Computed values

trigonal Hf3SSe3Te2 (P3m1, no. 156), neutral Te vacancy defect (site 1 of 2), 36-atom supercell, referenced to the pure elements | r2SCAN+SOC (remark: doubtful: it includes the strain energy of another functional's geometry) | formation energy 3.08 eV
Cd4SnSe5 (C2/m), neutral Sn-on-Se antisite (site 1 of 3), 30-atom cell, from the pure elements | r2SCAN+D3(BJ)-ATM (remark: doubtful: it includes the strain energy of another functional's geometry) | formation energy 2.04 eV
In5NP4 (I-4), neutral In-on-P antisite, 30-atom cell, from the pure elements | r2SCAN+rVV10 (remark: doubtful: it includes the strain energy of another functional's geometry) | formation energy 2.70 eV
hexagonal HfCuZn (P-6m2, no. 187), neutral Zn-on-Cu antisite defect, 36-atom supercell, referenced to the pure elements | MACE-MPA-0 (machine-learned potential) | formation energy -0.06 eV
trigonal Ba3Y2MoO9 (P-3m1, no. 164), neutral O vacancy defect (6-fold site), 30-atom supercell, referenced to the pure elements | r2SCAN meta-GGA (remark: doubtful) | formation energy 5.32 eV
orthorhombic Sr2BeP2 (Cmc21, no. 36), neutral P-on-Be antisite defect, 30-atom supercell, referenced to the pure elements | HSE06 hybrid DFT (remark: doubtful: it includes the strain energy of another functional's geometry) | formation energy 1.21 eV
tetragonal Nb14MoRh (P4/mmm, no. 123), neutral Nb vacancy defect (site 1 of 5), 32-atom supercell, referenced to the pure elements | mBEEF (remark: doubtful: it includes the strain energy of another functional's geometry) | formation energy 3.20 eV
monoclinic Pt2NiCu2Al7 (Cm, no. 8), neutral Al-on-Cu antisite defect (next to 5 Al and 3 Ni), 36-atom supercell, referenced to the pure elements | DFT (PBEsol) | formation energy 0.28 eV
triclinic ordered Ga0.625Al0.375P0.625As0.375 (P1, no. 1), neutral Ga vacancy defect (site 3 of 5), 32-atom supercell, referenced to the pure elements | SevenNet-l3i5 (machine-learned potential) | formation energy 1.67 eV
orthorhombic ordered La2S0.5Se2.5 (Immm, no. 71), neutral Se vacancy defect (site 1 of 2), 30-atom supercell, referenced to the pure elements | MACE-MPA-0 (machine-learned potential) | formation energy 3.44 eV
triclinic In5AlAs4Sb2 (P1, no. 1), neutral As-on-In antisite defect (site 1 of 5), 24-atom supercell, referenced to the pure elements | DFT-LDA (remark: doubtful: it includes the strain energy of another functional's geometry) | formation energy 1.56 eV
trigonal Sr3Fe2SnO9 (P-3, no. 147), neutral Sr vacancy defect (site 2 of 2), 45-atom supercell, referenced to the pure elements | r2SCAN+rVV10 (remark: doubtful: it includes the strain energy of another functional's geometry) | formation energy 9.03 eV
YSc2Ga3N6 (C2/m), neutral N vacancy (site 2 of 2), 36-atom cell, from the pure elements | DFT (PBEsol) | formation energy 3.16 eV
tetragonal Ti2CoAl2 (I4mm, no. 107), neutral Ti-on-Co antisite defect, 25-atom supercell, referenced to the pure elements | r2SCAN meta-GGA | formation energy 1.69 eV
cubic Cs2ScAgF6 (Fm-3m, no. 225), neutral Ag vacancy defect, 40-atom supercell, referenced to the pure elements | DFT (PBEsol) | formation energy 0.93 eV
Mn5Co6Si (Immm), neutral Si-on-Mn antisite (site 1 of 3), 24-atom cell, from the pure elements | SevenNet-l3i5 (machine-learned potential) | formation energy -0.98 eV
rhombohedral BaSrMgPd (R3m, no. 160), neutral H in an interstitial position, 28-atom supercell, referenced to the pure elements | HSE06 hybrid DFT (remark: doubtful: it includes the strain energy of another functional's geometry) | formation energy -0.48 eV
tetragonal SrPd4Bi2 (I4/mcm, no. 140), neutral Bi-on-Pd antisite defect, 28-atom supercell, referenced to the pure elements | DFT (PBEsol) | formation energy 1.11 eV
monoclinic Hf2Ta3Si4 (P21/c, no. 14), neutral Si vacancy defect (next to 4 Hf, 1 Si and 4 Ta), 36-atom supercell, referenced to the pure elements | r2SCAN+rVV10 (remark: doubtful: it includes the strain energy of another functional's geometry) | formation energy 2.74 eV
orthorhombic ordered ScSe0.25S0.75 (Cmmm, no. 65), neutral S-on-Se antisite defect, 32-atom supercell, referenced to the pure elements | PET-OMAD-S (machine-learned potential) | formation energy -0.62 eV
monoclinic Pb4Sn3Se2Te5 (Cm, no. 8), neutral Te vacancy defect (site 3 of 5), 42-atom supercell, referenced to the pure elements | r2SCAN meta-GGA (remark: doubtful: it includes the strain energy of another functional's geometry) | formation energy 2.16 eV
tetragonal Ba3LaTi4O12 (P4/mmm, no. 123), neutral Ba vacancy defect (site 2 of 3), 40-atom supercell, referenced to the pure elements | DFT (PBEsol) | formation energy 4.33 eV
trigonal PtPbAsO6 (P312, no. 149), neutral O interstitial, 27-atom supercell, referenced to the pure elements | r2SCAN+rVV10 | formation energy 1.66 eV
tetragonal Zr2Rh2In (P4/mbm, no. 127), neutral In-on-Rh antisite defect, 30-atom supercell, referenced to the pure elements | HSE06 hybrid DFT (remark: doubtful: it includes the strain energy of another functional's geometry) | formation energy 1.53 eV